Relaxed structures from a DFT study of interstitial F next to interstitial F in CaF2 (Fm-3m)

They can include metastable forms and reference structures, such as a clean host or a free molecule. Learned potentials proposed many of the starting structures, and made any amorphous part.

A periodic cell (Ca40F82, net moment 2 μB), relaxed in HSE06:
122
Lattice="-5.4676 8.2014 8.2014 -8.2014 8.2014 -5.4676 -8.2014 -5.4676 8.2014" pbc="T T T"
Ca -8.188 8.178 -5.437
F -6.827 6.824 -4.091
F -6.824 4.098 -1.383
F -4.095 4.1 -1.381
F -9.544 6.829 -1.363
F -6.827 6.83 -1.369
F -9.567 9.569 -1.361
Ca -2.705 2.716 -0.02
Ca -10.929 5.469 0.001
Ca -5.472 5.45 -0.008
Ca -8.205 8.191 -0.004
Ca -10.944 10.938 -0.016
F -6.796 1.406 1.324
F -4.087 4.098 1.347
F -9.58 9.57 1.335
F -4.082 1.366 1.362
F -1.358 1.363 1.405
F -12.287 4.1 1.372
F -9.558 4.111 1.361
F -6.828 4.106 1.359
F -12.305 6.826 1.366
F -9.565 6.836 1.378
F -6.821 6.817 1.357
F -12.298 9.578 1.367
F -12.317 12.304 1.361
Ca -8.114 0.077 2.643
Ca -2.724 -0.001 2.738
Ca -10.927 2.744 2.734
Ca -5.446 2.75 2.723
Ca -13.659 5.465 2.748
Ca -8.201 5.462 2.74
Ca -10.961 8.18 2.723
Ca -13.675 10.935 2.732
F -9.692 9.51 4.028
F -4.048 -1.363 4.108
F -12.313 1.388 4.111
F -9.579 1.43 4.108
F -6.825 1.392 4.069
F -4.097 1.375 4.094
F -15.03 4.096 4.114
F -12.303 4.1 4.112
F -9.571 4.116 4.103
F -6.831 4.086 4.098
F -4.099 4.102 4.088
F -15.036 6.834 4.093
F -12.305 6.827 4.106
F -9.577 6.81 4.131
F -6.823 6.772 4.093
F -15.059 9.575 4.096
F -12.353 9.564 4.092
F -15.034 12.298 4.106
F -12.293 12.296 4.092
F -15.032 15.024 4.109
F -6.71 -1.307 4.171
Ca -10.922 10.917 5.436
Ca -8.133 -2.733 5.535
Ca -5.441 0.022 5.477
Ca -10.983 0.065 5.512
Ca -13.679 2.746 5.479
Ca -8.201 2.74 5.461
Ca -16.402 5.468 5.467
Ca -10.956 5.452 5.478
Ca -5.475 5.458 5.467
Ca -13.678 8.203 5.462
Ca -16.409 10.942 5.467
Ca -13.662 13.663 5.467
Ca -8.288 8.126 5.557
F -9.541 -1.326 6.824
F -12.313 1.38 6.849
F -9.581 1.385 6.844
F -6.836 1.366 6.823
F -15.04 4.105 6.849
F -9.574 4.097 6.841
F -6.844 4.09 6.84
F -17.775 6.84 6.82
F -15.044 6.839 6.795
F -12.319 6.835 6.838
F -6.86 6.798 6.847
F -9.586 9.538 6.85
F -17.776 9.58 6.823
F -15.039 9.582 6.825
F -12.302 9.57 6.816
F -17.777 12.308 6.842
F -15.036 12.307 6.829
F -6.797 -4.102 6.853
F -6.822 -1.368 6.865
F -12.315 4.104 6.853
F -9.605 6.797 6.877
Ca -8.196 0.011 8.205
Ca -10.93 2.752 8.209
Ca -8.206 5.449 8.226
Ca -13.697 5.486 8.22
Ca -16.416 8.226 8.17
Ca -10.935 8.202 8.201
Ca -19.13 10.928 8.208
Ca -13.664 10.955 8.176
F -17.808 6.837 9.548
F -15.112 6.903 9.451
F -9.564 -1.37 9.553
F -12.29 1.354 9.554
F -9.574 1.372 9.569
F -15.061 4.061 9.579
F -12.306 4.103 9.582
F -9.578 4.105 9.583
F -9.569 6.833 9.586
F -12.285 6.865 9.551
F -20.509 9.568 9.566
F -17.762 9.569 9.57
F -15.009 9.605 9.555
Ca -10.924 -0.012 10.923
Ca -13.621 2.67 10.89
Ca -16.472 5.468 10.865
Ca -19.142 8.209 10.927
Ca -10.948 5.486 10.966
F -14.095 5.712 11.36
F -14.947 7.167 12.228
F -12.291 1.347 12.291
F -12.311 4.058 12.336
F -17.759 6.878 12.268
F -15.123 3.77 12.375
F -15.977 5.225 13.243
F -14.961 4.033 15.152

A periodic cell (Ca40F82, net moment 2 μB), relaxed in DD-r2SCAN (45.6% exact exchange):
122
Lattice="-5.4035 8.1053 8.1053 -8.1053 8.1053 -5.4035 -8.1053 -5.4035 8.1053" pbc="T T T"
Ca -8.086 8.082 -5.373
F -6.739 6.741 -4.039
F -6.732 4.047 -1.365
F -4.022 4.031 -1.386
F -9.44 6.746 -1.351
F -6.745 6.749 -1.348
F -9.455 9.457 -1.349
Ca -2.673 2.681 -0.006
Ca -10.801 5.401 0.001
Ca -5.398 5.394 -0.009
Ca -8.114 8.092 -0.008
Ca -10.816 10.812 -0.015
F -6.731 1.384 1.325
F -9.446 4.06 1.348
F -6.748 4.059 1.343
F -4.04 4.056 1.325
F -12.159 6.744 1.348
F -9.476 9.455 1.321
F -12.174 12.162 1.343
F -1.341 1.345 1.38
F -4.037 1.355 1.355
F -12.142 4.048 1.358
F -6.749 6.737 1.354
F -9.455 6.752 1.355
F -12.157 9.467 1.354
Ca -8.051 0.052 2.646
Ca -2.693 0 2.706
Ca -10.798 2.703 2.699
Ca -5.389 2.716 2.692
Ca -13.5 5.399 2.716
Ca -8.108 5.401 2.704
Ca -10.832 8.081 2.687
Ca -13.515 10.809 2.701
F -9.445 1.345 4.043
F -6.744 1.383 4.035
F -4.049 1.36 4.049
F -6.754 4.064 4.049
F -4.057 4.059 4.04
F -12.197 9.45 4.044
F -9.555 9.391 3.98
F -12.158 12.15 4.045
F -6.656 -1.285 4.125
F -4.014 -1.344 4.061
F -12.15 1.364 4.055
F -14.85 4.045 4.069
F -12.154 4.047 4.066
F -9.457 4.041 4.056
F -12.162 6.746 4.056
F -9.467 6.722 4.07
F -14.861 6.754 4.051
F -6.766 6.761 4.062
F -14.876 9.465 4.053
F -14.865 12.156 4.056
F -14.851 14.848 4.062
Ca -10.801 0.026 5.399
Ca -5.379 0.025 5.419
Ca -13.506 2.702 5.415
Ca -8.103 2.705 5.401
Ca -16.211 5.404 5.403
Ca -10.821 5.389 5.413
Ca -5.413 5.402 5.406
Ca -13.518 8.106 5.399
Ca -16.219 10.816 5.403
Ca -10.805 10.783 5.374
Ca -13.501 13.501 5.404
Ca -8.052 -2.701 5.457
Ca -8.16 8.053 5.459
F -17.571 6.762 6.738
F -14.87 6.76 6.725
F -17.577 9.47 6.741
F -14.869 9.468 6.745
F -12.166 9.456 6.739
F -6.721 -4.055 6.779
F -9.407 -1.304 6.758
F -6.735 -1.35 6.784
F -12.15 1.34 6.755
F -9.462 1.368 6.751
F -6.756 1.354 6.75
F -12.17 4.05 6.781
F -9.463 4.047 6.762
F -6.765 4.046 6.757
F -14.861 4.055 6.763
F -9.48 6.722 6.78
F -6.77 6.726 6.768
F -12.174 6.75 6.75
F -9.49 9.413 6.787
F -17.562 12.166 6.762
F -14.854 12.16 6.75
Ca -8.097 0.014 8.113
Ca -10.813 2.711 8.114
Ca -13.537 5.425 8.111
Ca -8.112 5.392 8.122
Ca -16.23 8.129 8.074
Ca -10.807 8.105 8.105
Ca -18.905 10.801 8.116
Ca -13.503 10.819 8.088
F -9.455 -1.353 9.448
F -17.595 6.757 9.431
F -14.938 6.819 9.359
F -12.124 6.798 9.423
F -14.844 9.485 9.442
F -12.166 1.362 9.456
F -9.466 1.357 9.453
F -14.909 4.006 9.452
F -12.189 4.075 9.491
F -9.479 4.059 9.47
F -9.448 6.755 9.471
F -20.268 9.456 9.456
F -17.557 9.456 9.456
Ca -10.81 0 10.796
Ca -13.515 2.676 10.812
Ca -16.264 5.403 10.753
Ca -10.81 5.428 10.836
Ca -18.92 8.112 10.796
F -13.673 5.541 10.971
F -14.747 6.82 12.045
F -17.569 6.799 12.106
F -12.167 1.338 12.155
F -12.151 4.009 12.21
F -14.972 3.988 12.27
F -16.046 5.266 13.345
F -14.782 3.988 14.957

A periodic cell (Ca40F82, net moment 2 μB), relaxed in r2SCAN:
122
Lattice="-5.4383 8.1575 8.1575 -8.1575 8.1575 -5.4383 -8.1575 -5.4383 8.1575" pbc="T T T"
Ca -8.145 8.135 -5.411
F -6.789 6.787 -4.067
F -6.787 4.075 -1.375
F -4.077 4.076 -1.368
F -9.5 6.792 -1.357
F -6.794 6.793 -1.359
F -9.516 9.517 -1.352
Ca -2.692 2.701 -0.022
Ca -10.875 5.439 -0.001
Ca -5.445 5.422 -0.005
Ca -8.165 8.146 -0.004
Ca -10.88 10.88 -0.008
F -6.758 1.4 1.316
F -4.066 4.077 1.342
F -9.522 9.518 1.338
F -4.061 1.36 1.358
F -1.351 1.355 1.393
F -12.227 4.076 1.363
F -9.511 4.089 1.354
F -6.795 4.084 1.355
F -12.243 6.789 1.357
F -9.517 6.798 1.367
F -6.788 6.781 1.352
F -12.229 9.526 1.362
F -12.246 12.239 1.355
Ca -8.065 0.063 2.624
Ca -2.712 0 2.723
Ca -10.873 2.726 2.715
Ca -5.416 2.737 2.71
Ca -13.593 5.436 2.727
Ca -8.163 5.433 2.722
Ca -10.9 8.135 2.709
Ca -13.598 10.876 2.72
F -9.625 9.448 4.019
F -4.038 -1.354 4.086
F -6.69 -1.29 4.138
F -12.245 1.378 4.089
F -9.526 1.402 4.086
F -6.788 1.393 4.051
F -4.074 1.369 4.075
F -14.951 4.075 4.089
F -12.24 4.076 4.086
F -9.521 4.078 4.08
F -6.795 4.079 4.077
F -4.076 4.082 4.071
F -14.957 6.798 4.071
F -12.241 6.789 4.082
F -9.527 6.765 4.106
F -6.789 6.756 4.071
F -14.973 9.523 4.076
F -12.278 9.512 4.071
F -14.954 12.232 4.084
F -12.227 12.23 4.071
F -14.952 14.943 4.087
Ca -5.415 0.023 5.448
Ca -13.606 2.731 5.449
Ca -8.153 2.724 5.435
Ca -16.315 5.438 5.438
Ca -10.9 5.421 5.447
Ca -5.443 5.432 5.442
Ca -13.603 8.158 5.434
Ca -16.322 10.883 5.438
Ca -10.859 10.857 5.409
Ca -13.589 13.589 5.438
Ca -8.114 -2.718 5.482
Ca -10.927 0.053 5.486
Ca -8.251 8.094 5.533
F -6.772 -4.08 6.809
F -6.793 -1.36 6.819
F -9.496 -1.317 6.792
F -12.249 1.372 6.813
F -9.527 1.376 6.805
F -6.798 1.36 6.79
F -14.96 4.083 6.811
F -12.249 4.081 6.816
F -9.52 4.074 6.802
F -6.804 4.069 6.804
F -17.679 6.802 6.788
F -14.964 6.802 6.765
F -12.255 6.798 6.799
F -9.557 6.757 6.841
F -6.822 6.762 6.81
F -17.683 9.528 6.786
F -14.959 9.529 6.789
F -12.238 9.518 6.78
F -9.542 9.492 6.822
F -17.684 12.242 6.805
F -14.957 12.241 6.792
Ca -16.328 8.181 8.13
Ca -13.592 10.895 8.133
Ca -8.151 0.011 8.162
Ca -10.87 2.735 8.163
Ca -8.162 5.421 8.182
Ca -13.623 5.457 8.18
Ca -10.877 8.158 8.157
Ca -19.029 10.87 8.164
F -15.019 6.871 9.412
F -9.512 -1.363 9.503
F -12.224 1.348 9.502
F -9.521 1.364 9.517
F -14.977 4.037 9.522
F -12.238 4.081 9.526
F -9.528 4.083 9.532
F -17.701 6.799 9.506
F -12.211 6.824 9.493
F -9.516 6.798 9.535
F -20.399 9.517 9.515
F -17.67 9.518 9.518
F -14.932 9.553 9.505
Ca -13.546 2.667 10.829
Ca -16.359 5.438 10.832
Ca -10.866 -0.011 10.866
Ca -10.895 5.458 10.905
Ca -19.039 8.164 10.87
F -13.995 5.635 11.275
F -12.228 1.342 12.226
F -17.67 6.841 12.209
F -14.871 7.145 12.16
F -15.04 3.732 12.312
F -12.241 4.036 12.263
F -15.916 5.242 13.197
F -14.892 4.006 15.06

A periodic cell (Ca40F82, charge +1, net moment 3 μB), relaxed in HSEsol:
122
Lattice="-5.3992 8.0988 8.0988 -8.0988 8.0988 -5.3992 -8.0988 -5.3992 8.0988" pbc="T T T"
Ca -8.107 8.101 -5.386
F -6.737 6.752 -4.051
F -4.045 4.056 -1.364
F -9.52 6.678 -1.377
F -6.781 6.777 -1.369
F -9.42 9.415 -1.385
F -6.756 4.079 -1.347
Ca -8.103 2.706 0.005
Ca -2.698 2.715 -0.024
Ca -10.836 5.353 0.021
Ca -5.405 5.397 -0.01
Ca -8.279 7.916 -0.032
Ca -10.812 10.794 -0.023
F -4.035 1.376 1.347
F -1.354 1.372 1.322
F -4.049 4.074 1.336
F -6.739 6.727 1.326
F -9.464 9.452 1.294
F -6.749 1.371 1.353
F -12.15 4.033 1.38
F -9.446 4.039 1.36
F -6.746 4.058 1.352
F -12.148 6.745 1.367
F -9.491 6.698 1.375
F -12.141 9.452 1.354
F -12.153 12.137 1.353
Ca -8.092 -0.001 2.706
Ca -2.711 0.004 2.679
Ca -10.777 2.686 2.702
Ca -5.399 2.706 2.696
Ca -13.481 5.403 2.735
Ca -8.089 5.384 2.719
Ca -10.8 8.111 2.719
F -7.523 8.69 2.656
Ca -13.507 10.8 2.698
F -12.128 1.337 4.044
F -9.436 1.322 4.048
F -6.739 1.34 4.047
F -4.037 1.346 4.042
F -4.048 4.038 4.042
F -14.857 6.761 4.043
F -14.859 9.463 4.044
F -12.166 9.459 4.044
F -12.17 12.153 4.046
F -6.738 -1.34 4.079
F -4.056 -1.343 4.074
F -12.135 4.033 4.076
F -9.441 4.039 4.054
F -6.744 4.03 4.055
F -12.146 6.75 4.056
F -9.451 6.742 4.068
F -6.716 6.691 4.111
F -9.502 9.499 4.084
F -14.883 12.148 4.054
F -14.84 14.856 4.056
F -14.843 4.053 4.154
Ca -16.258 5.459 5.347
Ca -10.782 -0.019 5.39
Ca -5.378 0.018 5.415
Ca -13.442 2.641 5.369
Ca -8.081 2.691 5.388
Ca -10.788 5.391 5.393
Ca -5.401 5.364 5.436
Ca -13.5 8.14 5.371
Ca -16.211 10.801 5.403
Ca -10.825 10.816 5.409
Ca -13.514 13.479 5.382
Ca -8.022 -2.661 5.456
Ca -8.16 8.038 5.45
F -9.424 -1.344 6.74
F -12.136 1.346 6.743
F -9.44 1.338 6.731
F -6.745 1.353 6.746
F -9.449 4.033 6.743
F -14.838 4.071 6.66
F -17.548 6.747 6.735
F -14.833 6.755 6.719
F -12.095 6.836 6.701
F -14.854 9.446 6.743
F -17.553 9.452 6.744
F -6.736 -4.038 6.826
F -6.723 -1.338 6.769
F -6.762 4.043 6.762
F -12.16 4.088 6.804
F -9.462 6.729 6.781
F -6.767 6.743 6.781
F -12.151 9.482 6.752
F -9.44 9.456 6.752
F -17.556 12.146 6.762
F -14.857 12.13 6.755
Ca -10.746 2.654 8.043
Ca -8.083 0.015 8.092
Ca -8.111 5.391 8.118
Ca -13.372 5.646 8.054
Ca -16.211 8.122 8.081
Ca -10.762 8.162 8.103
Ca -18.884 10.779 8.143
F -14.816 4.021 8.535
F -9.461 -1.328 9.424
F -12.129 1.386 9.449
F -9.445 1.351 9.435
F -17.587 6.765 9.429
F -14.901 6.775 9.414
F -12.066 6.834 9.43
F -14.842 9.441 9.446
F -9.526 4.049 9.454
F -12.146 4.058 9.483
F -9.435 6.753 9.47
F -17.542 9.439 9.459
F -20.262 9.452 9.459
F -13.515 4.955 10.406
Ca -10.793 -0.008 10.794
Ca -16.319 5.496 10.793
Ca -18.925 8.11 10.791
Ca -13.436 2.554 10.888
Ca -10.78 5.44 10.867
F -14.86 6.695 12.139
F -17.577 6.782 12.143
F -12.12 1.293 12.178
F -12.122 3.979 12.245
F -14.885 4.011 12.317
F -14.835 4.053 14.82

A periodic cell (Ca40F82, net moment 2 μB), relaxed in HSEsol:
122
Lattice="-5.3992 8.0988 8.0988 -8.0988 8.0988 -5.3992 -8.0988 -5.3992 8.0988" pbc="T T T"
Ca -8.085 8.074 -5.369
F -6.74 6.738 -4.037
F -6.737 4.045 -1.366
F -4.044 4.047 -1.363
F -9.43 6.743 -1.347
F -6.744 6.744 -1.35
F -9.447 9.449 -1.345
Ca -2.672 2.682 -0.022
Ca -10.795 5.399 0
Ca -5.404 5.382 -0.008
Ca -8.104 8.088 -0.004
Ca -10.806 10.802 -0.013
F -6.712 1.39 1.308
F -4.032 1.35 1.346
F -4.036 4.047 1.33
F -9.44 4.059 1.344
F -6.744 4.055 1.343
F -12.153 6.739 1.348
F -6.738 6.732 1.342
F -9.46 9.449 1.322
F -12.16 12.151 1.344
F -1.341 1.345 1.383
F -12.136 4.047 1.355
F -9.447 6.749 1.359
F -12.143 9.458 1.351
Ca -8.013 0.072 2.612
Ca -2.692 -0.001 2.704
Ca -10.791 2.707 2.699
Ca -5.377 2.717 2.689
Ca -13.491 5.396 2.713
Ca -8.1 5.395 2.705
Ca -10.824 8.075 2.689
Ca -13.502 10.798 2.699
F -6.737 1.379 4.022
F -4.044 1.359 4.044
F -6.746 4.042 4.046
F -4.048 4.053 4.039
F -14.849 6.749 4.044
F -6.743 6.704 4.045
F -12.191 9.444 4.041
F -9.56 9.383 3.982
F -14.867 9.455 4.046
F -12.14 12.142 4.041
F -6.638 -1.284 4.116
F -4.006 -1.345 4.057
F -12.157 1.368 4.059
F -9.455 1.396 4.054
F -14.843 4.045 4.062
F -12.15 4.046 4.06
F -9.452 4.057 4.052
F -12.153 6.74 4.055
F -9.461 6.72 4.077
F -14.847 12.144 4.055
F -14.844 14.835 4.059
Ca -5.374 0.024 5.41
Ca -10.843 0.059 5.441
Ca -13.508 2.711 5.411
Ca -8.097 2.704 5.393
Ca -16.198 5.399 5.399
Ca -10.821 5.383 5.41
Ca -5.407 5.392 5.4
Ca -13.506 8.1 5.395
Ca -16.204 10.805 5.399
Ca -10.782 10.779 5.369
Ca -13.492 13.491 5.399
Ca -8.04 -2.699 5.459
Ca -8.185 8.027 5.487
F -9.424 -1.309 6.738
F -6.751 1.35 6.74
F -17.553 6.754 6.736
F -14.857 6.754 6.715
F -12.148 9.45 6.732
F -17.557 9.46 6.737
F -14.852 9.462 6.739
F -14.849 12.153 6.744
F -6.717 -4.052 6.766
F -6.738 -1.35 6.777
F -12.159 1.362 6.763
F -9.46 1.367 6.757
F -9.454 4.044 6.755
F -6.758 4.04 6.754
F -14.853 4.053 6.764
F -12.162 4.052 6.769
F -12.166 6.749 6.753
F -9.486 6.709 6.791
F -6.773 6.713 6.764
F -9.469 9.421 6.767
F -17.556 12.154 6.757
Ca -8.093 0.011 8.103
Ca -10.794 2.717 8.106
Ca -13.526 5.417 8.12
Ca -8.104 5.381 8.123
Ca -16.211 8.124 8.069
Ca -10.799 8.099 8.099
Ca -18.892 10.792 8.106
Ca -13.493 10.817 8.074
F -14.919 6.82 9.342
F -9.444 -1.353 9.433
F -12.138 1.338 9.434
F -9.454 1.355 9.448
F -17.58 6.752 9.431
F -12.129 6.777 9.43
F -20.253 9.448 9.447
F -14.825 9.484 9.434
F -14.873 4.009 9.459
F -12.154 4.052 9.462
F -9.461 4.054 9.465
F -9.449 6.748 9.466
F -17.542 9.45 9.45
Ca -16.257 5.399 10.739
Ca -10.789 -0.011 10.786
Ca -13.454 2.641 10.756
Ca -10.815 5.419 10.829
Ca -18.903 8.106 10.791
F -13.903 5.631 11.203
F -12.14 1.332 12.138
F -17.538 6.79 12.117
F -14.764 7.057 12.071
F -14.932 3.742 12.225
F -12.158 4.008 12.179
F -15.793 5.167 13.094
F -14.777 3.979 14.954
